Simulation summary

Q: What does PBE give for the (112̄0) surface of TiCuAl₃ (P3m1, #156) (6.2 Å thick film)?
A: The D(E) averaged from about 0.2 eV below to about 0.2 eV above E_F is 0.769 states/eV per atom.

Task: estimate the PBE result for the (110) surface of CuAu-I-type NiMn (6.1 Å thick film).
Answer: D(E) averaged from about 0.2 eV below to about 0.2 eV above E_F 0.750 states/eV per atom, spin polarization ratio near the Fermi energy -27.64 % and highest spin magnetic moment among all atomic sites 3.758 μB

Task: estimate the LDA result for a freestanding sheet of InAlTe₃ (Cm, #8) (2-layer slab).
Answer: D(E) averaged from about 0.2 eV below to about 0.2 eV above E_F 0.177 states/eV per atom

Q: What does PW91 give for the (100) surface of B27 TiSi (13.1 Å thick film)?
A: The D(E) averaged from about 0.2 eV below to about 0.2 eV above E_F is 0.528 states/eV per atom.

Task: estimate the PBEsol result for the (100) surface of YFeNiSi₂ (I4̄m2, #119) (3.8 Å thick film) (remark: doubtful).
Answer: D(E) averaged from about 0.2 eV below to about 0.2 eV above E_F 0.857 states/eV per atom

Task: estimate the LDA result for the (110) surface of bcc Ta (13.9 Å thick film).
Answer: D(E) averaged from about 0.2 eV below to about 0.2 eV above E_F 1.322 states/eV per atom

Task: estimate the PBEsol result for LiAuAsCl (Pmmn, #59) (remark: doubtful: the k-mesh, or the interpolation on it, may be too coarse).
Answer: D(E) averaged from about 0.2 eV below to about 0.2 eV above E_F 0.164 states/eV per atom

Task: estimate the BLYP result for TiVSi₄ (Amm2, #38).
Answer: D(E) averaged from about 0.2 eV below to about 0.2 eV above E_F 0.514 states/eV per atom

Q: What does RPBE give for the (101̄0) surface of NiAl (R3̄m, #166) (6.2 Å thick film)?
A: The D(E) averaged from about 0.2 eV below to about 0.2 eV above E_F is 0.612 states/eV per atom.

Task: estimate the PBE result for the (101) surface of Zr2Si (I4/mcm) (8.2 Å film).
Answer: D(E) averaged from about 0.2 eV below to about 0.2 eV above E_F 0.854 states/eV per atom

Q: What does WC give for the (100) surface of Au3In (Pmmn) (9.4 Å film)?
A: The D(E) averaged from about 0.2 eV below to about 0.2 eV above E_F is 0.415 states/eV per atom.

Q: What does PBEsol give for the (10-10) surface of NiAs-type NiBi (P63/mmc) (3.6 Å film)?
A: The D(E) averaged from about 0.2 eV below to about 0.2 eV above E_F is 1.319 states/eV per atom.

Task: estimate the LDA result for the (11-20) surface of BaGa4Sn (P3m1) (9.5 Å film).
Answer: D(E) averaged from about 0.2 eV below to about 0.2 eV above E_F 0.413 states/eV per atom

Task: estimate the PBE result for the (001) surface of Sn₄Ge₃ (C2/m, #12) (12.3 Å thick film) (remark: doubtful).
Answer: D(E) averaged from about 0.2 eV below to about 0.2 eV above E_F 0.435 states/eV per atom

Q: What does PBE give for the (112̄0) surface of MgPb₃ (P6̄m2, #187) (7.0 Å thick film) (remark: doubtful)?
A: The D(E) averaged from about 0.2 eV below to about 0.2 eV above E_F is 0.516 states/eV per atom.

Q: What does r²SCAN give for a sheet of TaAsCl (R3m) (1 layer)?
A: The D(E) averaged from about 0.2 eV below to about 0.2 eV above E_F is 0.447 states/eV per atom.